HSE06@PBE gives Mg4GeSiO8 [No. 156] (uniaxially strained by -1.6% along [0001]) a calculated energy band gap of 6.02 eV. PBEsol gives TaNb3 [No. 225] (ε_biax = +2% in the (001) plane) a calculated energy band gap of 0.00 eV. LAK gives a 2D sheet of PbSnO2 (in-plane strain: +4%, biaxial) (remark: doubtful: the cell isn't fully relaxed) a calculated energy band gap of 2.31 eV. PBE gives HfWO5 [No. 6] (ε_biax = -1.5% in the (100) plane) a calculated energy band gap of 0.71 eV. PBE+D3 predicts that S [No. 152] has a calculated energy band gap of 2.07 eV. Measurements on S (native sulfur, Fddd) find a band gap of 2.6 eV (approximate). HSEsol predicts that Al5P2As3 [No. 8] (in the unit cell of Ga5P2As3) has a calculated energy band gap of 1.94 eV. PBE gives Bi2CdS4 [No. 122] (8 GPa) a calculated energy band gap of 0.63 eV. rev-vdW-DF2 gives TiSn3S3Se5 [No. 156] a calculated energy band gap of 0.28 eV. PBE gives Ti [No. 191] (4 GPa) a calculated energy band gap of 0.00 eV. In the lab, Ti (hexagonal) at ambient pressure shows a band gap of 0 eV (a metal, no gap). LDA predicts that Pb6S3SeTe2 [No. 12] (ε_biax = +0.5% in the (100) plane) (remark: doubtful: the gap is so narrow that the bands may be crossed or inverted) has a calculated energy band gap of 0.14 eV. r2SCAN predicts that YAl2GaN4 [No. 65] (in the unit cell of YScAl2N4) has a calculated energy band gap of 2.01 eV. PBEsol gives MgVPCl [No. 123] (ε_biax = -1.5% in the (001) plane) a calculated energy band gap of 0.00 eV.